| formula | symmetry | system | functional | remark | result |
|---|---|---|---|---|---|
| Ge2 Hf1 | Cmcm, no. 63 | (001) plane strained biaxially by -1% | DFT (PBEsol) | - | near-Fermi-level density of states (DOS, window half-width ≈ 0.2 eV) 0.274 states/eV per atom; E(ε) − E(0) 2.598 meV per atom; average in-plane stress (σ_xx + σ_yy)/2 (tensile > 0) -2.202 GPa |
| Co2GaAl | P4/mmm | -0.8% biaxial strain in the (100) plane | optB88-vdW | - | near-Fermi-level density of states (DOS, window half-width ≈ 0.2 eV) 0.535 states/eV per atom; average Fermi velocity 2.500 10⁵ m/s; E(ε) − E(0) 0.659 meV per atom; average in-plane stress (σ_xx + σ_yy)/2 (tensile > 0) -1.411 GPa |
| Fe1 Ir1 Ni1 Pd1 | Pmmm, no. 47 | - | DFT (PBE) | doubtful | near-Fermi-level density of states (DOS, window half-width ≈ 0.2 eV) 0.880 states/eV per atom |
| Ag1 Al2 Ti1 | Fm-3m, no. 225 | - | SCAN | - | near-Fermi-level density of states (DOS, window half-width ≈ 0.2 eV) 0.581 states/eV per atom; average Fermi velocity 4.439 10⁵ m/s; degree of spin polarisation around E_F 26.13 %; largest atomic spin magnetic moment 1.070 μ_B |
| SnSi4C3Ge2 | P3m1 | - | GFN1-xTB (tight binding) | - | near-Fermi-level density of states (DOS, window half-width ≈ 0.2 eV) 0.206 states/eV per atom |
| Ag2 Mn1 Rh1 | Fm-3m, no. 225 | P = 3 GPa | LDA (VWN) | - | near-Fermi-level density of states (DOS, window half-width ≈ 0.2 eV) 0.458 states/eV per atom; average Fermi velocity 4.386 10⁵ m/s; degree of spin polarisation around E_F -29.38 %; largest atomic spin magnetic moment 3.998 μ_B |
| Pd1 Si2 Ti1 | Pmc2_1, no. 26 | - | DFT (PBEsol) | - | near-Fermi-level density of states (DOS, window half-width ≈ 0.2 eV) 0.431 states/eV per atom |
| Co1 Ru1 | Pm-3m, no. 221 | - | DFT (r2SCAN) | - | near-Fermi-level density of states (DOS, window half-width ≈ 0.2 eV) 1.236 states/eV per atom; average Fermi velocity 4.132 10⁵ m/s; degree of spin polarisation around E_F 13.88 %; largest atomic spin magnetic moment 2.190 μ_B |